SevenNet-0 (machine-learned potential) gives Hf2NbGeO8 in C2/m a min. optical phonon freq. at Γ (imag. as negative) of -160.2 cm-1.
GFN1-xTB (tight binding) gives B2NP in R3m (+2.4% uniaxial strain along [0001], other dimensions held) a min. optical phonon freq. at Γ (imag. as negative) of 285.6 cm-1.
DFT-PBE predicts that Co2FeMg in Fm-3m has a min. optical phonon freq. at Γ (imag. as negative) of 188.0 cm-1.
SevenNet-l3i5 (machine-learned potential) gives HfZr in P-6m2 (+2% biaxial strain in the (0001) plane) a min. optical phonon freq. at Γ (imag. as negative) of 71.87 cm-1.
DFT-PBEsol predicts that sphalerite zinc monoselenide (under uniaxial strain of -2% in the [111] direction) has a min. optical phonon freq. at Γ (imag. as negative) of 211.9 cm-1.
GFN1-xTB (tight binding) predicts that Ge3Si in P3m1 has a min. optical phonon freq. at Γ (imag. as negative) of 55.15 cm-1.
PBE+D3(BJ) gives W2SeTe3 in P3m1 a min. optical phonon freq. at Γ (imag. as negative) of 28.34 cm-1.
PET-OMat-S (machine-learned potential) gives LuGa3 in Pm-3m a min. optical phonon freq. at Γ (imag. as negative) of 84.49 cm-1.